r2SCAN meta-GGA predicts that a (100) slab of Sn₂O₃ (space group P2₁/c) has a surface energy of 0.1 J m-2. r2SCAN meta-GGA predicts that a (423̄) slab of Mg₂HgZn₂Se₅ (space group C2) has a surface energy of 0.4 J m-2. r2SCAN meta-GGA predicts that a (331) slab of ordered Mg₀.₇₅Hg₀.₂₅Te (space group P4̄3m) has a surface energy of 0.4 J m-2. r2SCAN meta-GGA gives a (110) slab of Y₂HfO₅ (space group Cmcm) a surface energy of 0.9 J m-2. r2SCAN meta-GGA gives a (0001) slab of In₂BAs₃O₁₂ (space group P6₃/m) a surface energy of 0.8 J m-2. r2SCAN meta-GGA gives a (011) slab of Sc₄SiS₂ (space group Cmcm) a surface energy of 1.1 J m-2. r2SCAN meta-GGA predicts that a (110) slab of LiZrIn₆ (space group P4/mmm) has a surface energy of 0.7 J m-2. r2SCAN meta-GGA predicts that a (001) slab of La₃NS₃ (space group Pnma) has a surface energy of 0.5 J m-2. r2SCAN+rVV10 gives a (021) slab of GaSbS₃ (space group Cmc2₁) (remark: perhaps lowered by a distortion) a surface energy of 0.2 J m-2. r2SCAN meta-GGA predicts that a (11̄2) slab of BaSrCeZrO₆ (space group P1̄) has a surface energy of 1.0 J m-2. r2SCAN meta-GGA predicts that a (112̄0) slab of ordered Cd₀.₂Zn₀.₈O (space group P3m1) has a surface energy of 0.9 J m-2. r2SCAN meta-GGA gives the (201) surface of SrGe(PO4)2 (space group C2/m) a surface energy of 0.8 J m-2. r2SCAN meta-GGA predicts that a (107) slab of Co₄Ru₃ (space group I4/mmm) has a surface energy of 2.2 J m-2. r2SCAN meta-GGA gives a (201) slab of YZr₃N₄ (space group Cmmm) a surface energy of 1.5 J m-2. r2SCAN meta-GGA gives a (310) slab of tetragonal SiS₂ a surface energy of 0.7 J m-2. r2SCAN+rVV10 predicts that a (311̄) slab of α-CF₄ has a surface energy of 0.1 J m-2. r2SCAN+rVV10 gives a (110) slab of Pt₄Au₅ (space group I4/mmm) a surface energy of 1.8 J m-2. r2SCAN meta-GGA predicts that a (110) slab of ZnGa₂GeN₄ (space group I4̄2m) has a surface energy of 2.0 J m-2. r2SCAN+rVV10 gives a (011̄5) slab of Pb₃SnTe₄ (space group R3̄m) a surface energy of 0.4 J m-2. r2SCAN meta-GGA gives the (110) surface of Zr3AlO (space group Pm-3m) a surface energy of 1.6 J m-2. r2SCAN meta-GGA gives a (100) slab of C15 LaMg₂ (space group Fd3̄m) a surface energy of 0.9 J m-2. r2SCAN meta-GGA gives a (311) slab of CoAl₂ (space group Fd3̄m) (spin-unpolarized) a surface energy of 2.0 J m-2. r2SCAN meta-GGA predicts that a (121) slab of VAu₄ (space group I4/m) has a surface energy of 1.1 J m-2. r2SCAN meta-GGA gives the (001) surface of BaAs8 (space group P-1) a surface energy of 0.5 J m-2. r2SCAN meta-GGA gives the (10-10) surface of TmPdZn (space group P-62m) a surface energy of 1.4 J m-2. r2SCAN+rVV10 predicts that a (101) slab of Ba₂Bi (space group I4/mmm) has a surface energy of 0.5 J m-2. r2SCAN meta-GGA gives a (101̄4) slab of LaGdO₂ (space group R3̄m) a surface energy of 0.9 J m-2. r2SCAN meta-GGA gives the (100) surface of BaGa2SiS6 (space group P1) (remark: may be polar) a surface energy of 0.6 J m-2. r2SCAN+rVV10 gives a (110) slab of Na₂AgP (space group Cmcm) a surface energy of 0.6 J m-2. r2SCAN meta-GGA predicts that the (10-10) surface of corundum-type Mg4Ta2O9 (space group P-3c1) has a surface energy of 1.4 J m-2. r2SCAN meta-GGA gives a (312) slab of Mg₄CuIn (space group I422) a surface energy of 0.7 J m-2. r2SCAN meta-GGA predicts that a (112̄0) slab of Ca₉Bi₃N₂ (space group P3̄m1) has a surface energy of 0.7 J m-2.